Computed values

Within AM05, AlIn₂GaS₂Se₄ in P1 is found to have an E_mix (ref. InGaSSe₂ and AlInSSe₂, both Cc) of 0.514 meV/atom.